Simulation summary

Task: estimate the r²SCAN result for Al5P3Se3 in Pmm2 (at 300 K).
Answer: frequency below which heat is carried in 100 nm grains (50%) 98 cm-1 and frequency below which heat is carried in 100 nm grains (90%) 200 cm-1

Q: What does r²SCAN give for LaBiO3 in Pnma (at 300 K)?
A: The frequency below which heat is carried in 100 nm grains (50%) is 64 cm-1 and the frequency below which heat is carried in 100 nm grains (90%) is 226 cm-1.

Task: estimate the r²SCAN result for Cu1 Eu1 O6 Te1 in P3̄1c, no. 163 (T/K = 600).
Answer: frequency below which heat is carried in 100 nm grains (50%) 80 cm-1 and frequency below which heat is carried in 100 nm grains (90%) 263 cm-1

Q: What does r²SCAN give for N3 Sc1 Y2 in P3̄m1, no. 164 (T/K = 600)?
A: The frequency below which heat is carried in 100 nm grains (50%) is 149 cm-1 and the frequency below which heat is carried in 100 nm grains (90%) is 376 cm-1.

Task: estimate the r2SCAN+rVV10 result for C1 Cs1 Er6 I12 in R3̄, no. 148 (T/K = 300).
Answer: frequency below which heat is carried in 100 nm grains (50%) 24 cm-1 and frequency below which heat is carried in 100 nm grains (90%) 66 cm-1

Q: What does r²SCAN give for Ca1 La1 O6 Sb1 Sr1 in Pc, no. 7 (T/K = 300)?
A: The frequency below which heat is carried in 100 nm grains (50%) is 62 cm-1 and the frequency below which heat is carried in 100 nm grains (90%) is 162 cm-1.

Q: What does r2SCAN+rVV10 give for K1 Pr1 Te4 in P4/nbm, no. 125 (T/K = 300)?
A: The frequency below which heat is carried in 100 nm grains (50%) is 39 cm-1 and the frequency below which heat is carried in 100 nm grains (90%) is 84 cm-1.

Task: estimate the r²SCAN result for Ba1 O3 Se1 in P2₁/m, no. 11 (T/K = 300).
Answer: frequency below which heat is carried in 100 nm grains (50%) 56 cm-1 and frequency below which heat is carried in 100 nm grains (90%) 386 cm-1

Task: estimate the r2SCAN+rVV10 result for As1 Cu1 In2 Te2 in I4̄m2, no. 119 (T/K = 600).
Answer: frequency below which heat is carried in 100 nm grains (50%) 45 cm-1 and frequency below which heat is carried in 100 nm grains (90%) 87 cm-1

Task: estimate the r²SCAN result for chromatite (CaCrO₄) (T/K = 600).
Answer: frequency below which heat is carried in 100 nm grains (50%) 76 cm-1 and frequency below which heat is carried in 100 nm grains (90%) 203 cm-1

Task: estimate the r2SCAN+rVV10 result for Br1 Eu1 I1 in Pnma, no. 62 (T/K = 300).
Answer: frequency below which heat is carried in 100 nm grains (50%) 40 cm-1 and frequency below which heat is carried in 100 nm grains (90%) 77 cm-1

Task: estimate the r²SCAN result for CsCu3O2 in P-3m1 (at 300 K).
Answer: frequency below which heat is carried in 100 nm grains (50%) 61 cm-1 and frequency below which heat is carried in 100 nm grains (90%) 178 cm-1